Simulation summary

Compound & Space group & Theory & Result & experiment \\
\hline
SrGa$_4$ & Fmmm & GGA-PBE & DOS within ~0.4 eV of E$_F$ 0.267 states/eV per atom & - \\
Y$_4$SeS$_3$ & Pm-3m & LDA & DOS within ~0.4 eV of E$_F$ 0.417 states/eV per atom; modulus of rigidity (Hill average) 45.69 GPa; E$_{Hill}$ 119.8 GPa; highest Γ-point phonon frequency of the simulation cell 290.5 cm-1; energy relative to the composition-weighted average of YS and YSe in their Fm-3m forms 19.57 meV per atom; Poisson's ratio ν$_H$ in the Hill approximation 0.311 & - \\
CaAg & P4/mmm & r²SCAN & DOS within ~0.4 eV of E$_F$ 0.637 states/eV per atom & - \\
rock-salt yttrium antimonide & - & GGA-PBEsol & DOS within ~0.4 eV of E$_F$ 0.167 states/eV per atom; modulus of rigidity (Hill average) 37.13 GPa; E$_{Hill}$ 93.62 GPa; C$_{11}$ 160.9 GPa; C$_{12}$ 17.44 GPa; C$_{44}$ 23.11 GPa & - \\
Ta$_2$TiB$_6$ & R-3m & GGA-PBEsol & DOS within ~0.4 eV of E$_F$ 0.257 states/eV per atom; modulus of rigidity (Hill average) 247.8 GPa; E$_{Hill}$ 584.3 GPa; highest Γ-point phonon frequency of the simulation cell 853.4 cm-1; energy relative to the composition-weighted average of TiB$_2$ and TaB$_2$ in their P6/mmm forms -33.44 meV per atom; Poisson's ratio ν$_H$ in the Hill approximation 0.179 & - \\
rock-salt scandium monoselenide & - & revPBE & DOS within ~0.4 eV of E$_F$ 0.585 states/eV per atom & - \\
rock-salt TiN & Fm-3m & GGA-PBEsol & DOS within ~0.4 eV of E$_F$ 0.405 states/eV per atom; modulus of rigidity (Hill average) 205.9 GPa; E$_{Hill}$ 503.3 GPa; C$_{11}$ 664.7 GPa; C$_{12}$ 120.9 GPa; C$_{44}$ 170.7 GPa & shear modulus 176.2 GPa, Young's modulus 450 GPa (298 K), C11 625 GPa (cubic), C12 165 GPa (cubic), C44 170 GPa (cubic) \\
diamond-cubic Ge & Fd-3m & GGA-PBEsol & DOS within ~0.4 eV of E$_F$ 0.039 states/eV per atom; modulus of rigidity (Hill average) 47.94 GPa; E$_{Hill}$ 116.3 GPa; C$_{11}$ 115.0 GPa; C$_{12}$ 43.60 GPa; C$_{44}$ 58.43 GPa & shear modulus 54.5 GPa (isotropic aggregate from single-crystal data), Young's modulus 128 GPa, C11 131.5 GPa (298 K), C12 48 GPa (cubic, single crystal, 298 K), C44 66.7 GPa (diamond, 298 K) \\